DFT results

Formula  Symmetry  Method  Heat of formation [eV atom⁻¹]
monoclinic Ba<sub>14</sub>Rh<sub>3</sub>Au<sub>6</sub>  Cm, No. 8  r²SCAN  -0.50
monoclinic K<sub>3</sub>LiIrO<sub>4</sub>  C2/c, No. 15  r²SCAN  -1.51
hexagonal La<sub>2</sub>Pt<sub>3</sub>Ga<sub>6</sub>  P-62m, No. 189  r²SCAN  -0.88
orthorhombic Ru<sub>5</sub>GaAl<sub>6</sub>  Immm, No. 71  r²SCAN  -0.70
monoclinic Na<sub>2</sub>Au<sub>2</sub>ThTe<sub>4</sub>  C2/m, No. 12  r2SCAN+rVV10  -0.86
triclinic Na<sub>2</sub>InVCl<sub>6</sub>  P1, No. 1  r2SCAN+U+rVV10  -1.59
ZnFeNpO6  P-31c  r2SCAN+U  -2.10
tetragonal Li<sub>2</sub>BaSe<sub>2</sub>  I4/mmm, No. 139  r²SCAN  -1.78
orthorhombic Mo<sub>2</sub>CoIr<sub>5</sub>  Amm2, No. 38  r²SCAN  -0.29
orthorhombic Ag<sub>4</sub>ZnGa<sub>2</sub>  Immm, No. 71  r²SCAN  0.02
monoclinic Rb<sub>3</sub>PmSb<sub>2</sub>Te<sub>6</sub>  C2/m, No. 12  r2SCAN+rVV10  -0.96
tetragonal K<sub>2</sub>CuIBr<sub>6</sub>  I4/mmm, No. 139  r2SCAN+rVV10  -0.86
TiPdAu4  C2/m  r²SCAN  -0.28
Rb4Cu3Br10  I4/mmm  r2SCAN+rVV10  -1.17
Ag4AuGa3  I4/mmm  r²SCAN  0.01
CaMgCo2F8  Cmmm  r2SCAN+U  -3.17
SrNbNiAs₂  I-4m2, no. 119  r²SCAN  -0.78
BaPtAl4Ge2  R-3m  r²SCAN  -0.67
orthorhombic Cu<sub>4</sub>GaGe  Imma, No. 74  r²SCAN  0.00
orthorhombic CrMnB  Fddd, No. 70  r²SCAN  -0.25
LiEuW2O8  P2/c  r²SCAN  -2.59
Mg2CrRh9  P4/mmm  r²SCAN  -0.19
trigonal Ba<sub>3</sub>Al<sub>2</sub>HfO<sub>8</sub>  P-3m1, No. 164  r²SCAN  -3.33
V2Co3Ni3  Pmmm  r²SCAN  -0.11